* orthorhombic Sb2Se3, Na interstitial defect (Na_i): DD-RSH-CAM shortest Na–Se bond length, q = +1 2.88 Å